DFT results

Q: What does r2SCAN+U give for MnSO4 (manganese sulfate) (Pmn2_1)?
A: The average phonon frequency of the Mn atoms is 172 cm-1, the average phonon frequency of the S atoms is 686 cm-1 and the average phonon frequency of the O atoms is 511 cm-1.

Task: estimate the r2SCAN result for In2F3 (C2/m).
Answer: average phonon frequency of the In atoms 111 cm-1 and average phonon frequency of the F atoms 230 cm-1

Q: What does r2SCAN+rVV10 give for Sc3SbTe3 (I4132)?
A: The average phonon frequency of the Sc atoms is 182 cm-1, the average phonon frequency of the Sb atoms is 122 cm-1 and the average phonon frequency of the Te atoms is 101 cm-1.

Q: What does r2SCAN give for RbLiHfS3 (Cmcm)?
A: The average phonon frequency of the Rb atoms is 73 cm-1, the average phonon frequency of the Li atoms is 432 cm-1, the average phonon frequency of the Hf atoms is 106 cm-1 and the average phonon frequency of the S atoms is 234 cm-1.